Formula; Symmetry; System; Method; Result
CaZr2Pd9; P4/mmm; neutral Pd-site vacancy (VPd) (site 3 of 4), 24-atom supercell; DFT-HSE06; near-Fermi-level density of states (DOS, window half-width ≈ 0.4 eV) 0.218 states/eV per atom
Ca4IrZn; C2/c; -; GAM; near-Fermi-level density of states (DOS, window half-width ≈ 0.4 eV) 0.598 states/eV per atom
Cr2Al3; P4132; -; r2SCAN+rVV10; near-Fermi-level density of states (DOS, window half-width ≈ 0.4 eV) 0.714 states/eV per atom
B2 CoAl; Pm-3m; substitutional Pt impurity at the Co site (PtCo), site fraction 1/16; DFT (LDA); near-Fermi-level density of states (DOS, window half-width ≈ 0.4 eV) 0.560 states/eV per atom
Ga3AlP2Sb2; R3m; substitutional Cd impurity at the Ga site (CdGa) (site 1 of 3), site fraction 1/12; DFT-r2SCAN; near-Fermi-level density of states (DOS, window half-width ≈ 0.4 eV) 0.113 states/eV per atom
PdPtNi2Ge2; P4mm; substitutional Si impurity at the Ge site (SiGe) (next to 4 Ni, 1 Pd and 4 Pt), site fraction 1/8; optB88-vdW; near-Fermi-level density of states (DOS, window half-width ≈ 0.4 eV) 0.246 states/eV per atom
Y4AsSe3; Cmmm; -; r2SCAN+SOC; near-Fermi-level density of states (DOS, window half-width ≈ 0.4 eV) 0.419 states/eV per atom
Ba2Ir2BSn2; C2/m; substitutional Sb impurity at the Sn site (SbSn), site fraction 1/8; vdW-DF-C09; near-Fermi-level density of states (DOS, window half-width ≈ 0.4 eV) 0.427 states/eV per atom
Ti5Pd; Cmmm; substitutional vanadium impurity at the Ti site (site 2 of 3), site fraction 1/20; SOGGA; near-Fermi-level density of states (DOS, window half-width ≈ 0.4 eV) 1.451 states/eV per atom
PtTe; R-3m; P substituting for Te, 1 in 26; MVS; near-Fermi-level density of states (DOS, window half-width ≈ 0.4 eV) 0.412 states/eV per atom
PtAuGa2; Pmc21; -; DFT-r2SCAN; "near-Fermi-level density of states (DOS, window half-width ≈ 0.4 eV) 0.262 states/eV per atom; isotropic shear modulus μ (Hill approximation) 43.36 GPa; Young's modulus (Voigt–Reuss–Hill average) 116.8 GPa; ν_H 0.347; isotropic aggregate V_P 3.744 km/s; polycrystalline transverse sound velocity 1.813 km/s"
SnGe6; R-3m; neutral Ge antisite on the Sn site (GeSn), 42-atom supercell; DFT-PBEsol; near-Fermi-level density of states (DOS, window half-width ≈ 0.4 eV) 0.067 states/eV per atom